Computed values

With r2SCAN, we obtain for AgAu2Gd2 [Immm] a crystal density of 11.66 g/cm3, an atomization energy per atom of 4.21 eV per atom and a DOS at the Fermi level of 0.57 per eV per atom.

Calculations on K2Se3Ti [Cmc21] with PBE yield a crystal density of 3.23 g/cm3 and an atomization energy per atom of 3.73 eV per atom.

With r2SCAN, we obtain for AlF6RbTl2 [Fm-3m] a magnetic moment per atom of 0.00 μB per atom.

Calculations on O6SiSr2Zr [Fm-3m] with r2SCAN yield a magnetic moment per atom of 0.00 μB per atom.

Calculations on a CuY(211) slab [Pm-3m] with r2SCAN yield an electron work function of 3.12 eV.

With r2SCAN, we obtain for As4KZn2 [I4/mmm] a ΔEf of -0.23 eV per atom.

With G₀W₀@r2SCAN, we obtain for BaBeO6Si2 [P21] a theoretical smallest vertical QP gap minus fundamental QP gap (G₀W₀ without e–h interaction) of 0.04 eV.

Calculations on Br3CdNa [R-3] with G₀W₀@r2SCAN, before the exciton yield a one-shot GW bandgap before subtracting the exciton binding energy of 5.25 eV.

Calculations on F6NiSr [R-3] with r2SCAN+U yield a crystal density of 4.03 g/cm3 and an energy relative to competing phases of 35 meV per atom.

With r2SCAN+U+V (U and V by linear response), we obtain for LuO3V perovskite (element: V) a maximum local magnetic moment (r2SCAN+U+V) of 1.56 μB.

Calculations on half-Heusler FeSbTi with PBE yield a max. atomic moment of 1.24 μB, a μ_0M_s of 0.21 T, a magnitude of the spin polarisation P at the Fermi energy of 74 % and a min(E_non-FM) − EFM of 33 meV per magnetic atom.

Calculations on Br2CaO6 [Fdd2] with r2SCAN yield a crystal density of 3.70 g/cm3, an energy relative to competing phases of 98 meV per atom and an atomization energy per atom of 3.11 eV per atom.

With HSEsol, we obtain for NbS4 [C2] a ΔEf of -0.79 eV per atom.

Calculations on Co5Fe2Ir [I4/mmm] with r2SCAN yield a magnetic moment per atom of 2.07 μB per atom.

With PBE, we obtain for cristobalite-type aluminium phosphate [I-4] a magnetic moment per atom of 0.00 μB per atom.

Calculations on AuKSe2 [P4/mbm] with r2SCAN yield a K0 of 25 GPa.

Calculations on CsFeSe2 [I-4m2] with r2SCAN+rVV10 yield a magnetic moment per atom of 0.00 μB per atom.

Calculations on Ce2Ir2O7 [Fd-3m] with a learned potential, at 300 K with vibrations, on a structure that the potential relaxed and DFT didn't yield a finite-temperature volume V at room temperature (MLIP, vibrations included) of 12.39 Å3/atom.

With r2SCAN, we obtain for CuMnO(SO4) [C2/c] a mean atomic volume of 11.5 Å3/atom.

Calculations on BrO3SeTm [P21/m] with r2SCAN (remark: 4f moments left out) yield a magnetic moment per atom of 0.00 μB per atom.

Calculations on Br5Cl3Nb2 [Cc] (spin-restricted) with r2SCAN+D4 yield a ΔEf of -1.23 eV per atom.

Calculations on LiO4Os [C2/m] with r2SCAN+rVV10 yield a crystal density of 6.85 g/cm3, an energy relative to competing phases of 53 meV per atom and an atomization energy per atom of 4.95 eV per atom.

Calculations on Cu2MgNi2O5 [C2/m] with r2SCAN yield a magnetic moment per atom of 0.00 μB per atom.

With HSE06, we obtain for AlRh2Sc [Fm-3m] a theoretical band gap Eg of 0.00 eV.